First-principles data

Compound; Case; Method; Remark; Result
the gas-phase reaction GeH(NMe2)3 → Ge(NMe2)3 + H; -; ωB97M-V//PBE0-D3(BJ); -; "bond dissociation enthalpy at 298 K 335.5 kJ/mol; Gibbs energy of reaction at 298 K and 1 bar 301 kJ/mol; Gibbs energy of reaction at 500 K and 1 bar 276 kJ/mol; Gibbs energy of reaction at 700 K and 1 bar 251 kJ/mol"
gas-phase reaction AlH2(SMe) → AlH2 + SMe; -; ωB97M-V//PBE0-D3(BJ); not checked against measurements; "bond dissociation enthalpy at 298 K 385.5 kJ/mol; Gibbs energy of reaction at 298 K and 1 bar 341 kJ/mol; Gibbs energy of reaction at 500 K and 1 bar 310 kJ/mol; Gibbs energy of reaction at 700 K and 1 bar 279 kJ/mol"
gas-phase reaction InCl(OiPr)2 → In(OiPr)2 + Cl; -; ωB97M-V//PBE0-D3(BJ); not checked against measurements; "bond dissociation enthalpy at 298 K 378.0 kJ/mol; Gibbs energy of reaction at 298 K and 1 bar 338 kJ/mol; Gibbs energy of reaction at 500 K and 1 bar 310 kJ/mol; Gibbs energy of reaction at 700 K and 1 bar 281 kJ/mol"
the gas-phase reaction SnMe3(OiPr) → SnMe2(OiPr) + Me; -; PBE0-D3(BJ); -; "bond dissociation enthalpy at 298 K 277.9 kJ/mol; reaction entropy at 298 K and 1 bar 160 J/(mol K)"
gas-phase reaction VCl3(NCO) → VCl3 + NCO; -; r2SCAN-D4//PBE0-D3(BJ); not checked against measurements; bond dissociation enthalpy at 298 K 341.1 kJ/mol
gas-phase reaction ScCl3(OH2) → ScCl3 + H2O; -; CCSD(T)//PBE0-D3(BJ); not checked against measurements; bond dissociation enthalpy at 298 K 126.3 kJ/mol
gas-phase reaction Co(CO)2(NO)(NCMe) → Co(CO)(NO)(NCMe) + CO; NCMe: acetonitrile; ωB97M-V//PBE0-D3(BJ); "this method missed its lab check; the functionals disagree widely; spin-contaminated"; "bond dissociation enthalpy at 298 K 101.5 kJ/mol; Gibbs energy of reaction at 298 K and 1 bar 52 kJ/mol; Gibbs energy of reaction at 500 K and 1 bar 17 kJ/mol; Gibbs energy of reaction at 700 K and 1 bar -17 kJ/mol"
the gas-phase reaction IrCl(CO)2 → IrCl(CO) + CO; -; CCSD(T)//PBE0-D3(BJ); "not checked against measurements; spin-orbit coupling is treated only roughly"; bond dissociation enthalpy at 298 K 258.1 kJ/mol
gas-phase reaction GaCl3(PH3) → GaCl3 + PH3; -; CCSD(T)//PBE0-D3(BJ); -; bond dissociation enthalpy at 298 K 64.1 kJ/mol
gas-phase reaction Li(NEtMe) → Li + NEtMe; -; CCSD(T)//PBE0-D3(BJ); not checked against measurements; bond dissociation enthalpy at 298 K 250.2 kJ/mol
the gas-phase reaction SiHF3 → SiHF2 + F; -; ωB97M(2)//PBE0-D3(BJ); -; bond dissociation enthalpy at 298 K 677.0 kJ/mol
gas-phase reaction SeCl(OSiMe3) → SeCl + OSiMe3; -; ωB97M(2)//PBE0-D3(BJ); not checked against measurements; bond dissociation enthalpy at 298 K 286.8 kJ/mol